compound  system  method  remark  relative energy of the final state (zero: separated neutral site and HF gas molecule) [eV]
intact In–O bond near the amorphous Al<sub>2</sub>O<sub>3</sub>/amorphous InGaZnO<sub>4</sub> interface  3.3 Å into the amorphous InGaZnO4 from interface 2, total charge 0, reaction: In-O + HF → In-F + H-O  r²SCAN+rVV10  one path at one site in one model; not checked against measurements  -1.07
unbroken, regular In-O bond in the vicinity of the a-SiO<sub>2</sub>-on-a-InGaZnO<sub>4</sub> interface (model no. 2)  0.4 Å into the amorphous SiO2 from interface 1, total charge 0, reaction: In-O + HF → In-F + H-O  r²SCAN+rVV10  one path at one site in one model; the bonds that change differ from those named; the end is hardly a minimum; not checked against measurements  0.85
a regular Si-Si bond near the interface of SiO2 on Si0.5Ge0.5(001) strained to Si  1.6 Å into the Si0.5Ge0.5 from interface 1, total charge 0, reaction: Si-Si + HF → Si-F + H-Si  DFT (r2SCAN)  one path at one site in one model; the products have a lower arrangement; not checked against measurements  -0.13